DFT results

At the ωB97M-V//ωB97X-D3(BJ) level, gaseous GaMeI2 (name: diiodo(methyl)gallium) shows a Ga 4p character of the added electron's orbital in the geometry-optimised anion of 29 %, a Ga 4s character of the added electron's orbital in the geometry-optimised anion of 26 %, an I 5p character of the added electron's orbital in the geometry-optimised anion of 24 %, a C 2p character of the added electron's orbital in the geometry-optimised anion of 8 %, a proportion of the additional electron's orbital in the relaxed negative ion not described by the free atoms' occupied shells of 8 % and a root-mean-square orbital radius r_rms of the excess electron (relaxed anion) of 2.3 Å.
At the ωB97M-V/C-PCM//B3LYP-D4 level, the aqueous-phase reaction of HO₂⁻ with the silicon cluster model Si(SiH₃)F₂-SiH₃ that breaks the Si–Si bond but not the O–O bond (3 additional explicit H₂O, etchant at 1 mol L⁻¹, associative reaction path) (remark: this method missed its lab check; rough, as its top isn't a saddle) shows a Gibbs free energy barrier at 25 °C (largest rise from the reactants or any preceding minimum, including off-path minima) of 80.2 kJ mol⁻¹ and a decadic logarithm of the Eyring–Polanyi rate per bond in s⁻¹ at 25 °C with etchant at 1 mol dm⁻³ of -1.2.
According to ωB97M(2)//PBE0-D3(BJ), the gas-phase reaction InF3(PMe3) → InF3 + PMe3 (remark: this method missed its lab check) has a bond strength as the dissociation enthalpy at T = 298 K of 153.9 kJ mol⁻¹.
According to PBE0-D3(BJ)//ωB97X-D3(BJ), the gas-phase dissociative electron attachment e⁻ + EtCOMe → CH3CH2C(O)CH2⁻ + H (parent molecule: 2-butanone) (remark: not checked against measurements) has a thermochemical threshold at 0 K of 2.31 eV.